When ZnCdAs2O7 in Cc is calculated with HISS+SOC (remark: doubtful: the cell and its end members may not have kept one structure), the ΔH_mix relative to Zn2As2O7 (C2/c) and Cd2As2O7 (C2/c) is 12.38 meV atom⁻¹.